DFT results

r2SCAN+rVV10 shifted to the HSE06 gap gives the francium silver sulfide FrAg$_{3}$S$_{2}$ (space group P-3m1, No. 164) a refractive index in the long-wavelength limit of 2.22, an electronic dielectric constant of 4.91, a refractive index at 589 nm of 2.36, a birefringence in the long-wavelength limit of 0.115, a refractive-index anisotropy at 589 nm of 0.176 and a V-number of 11.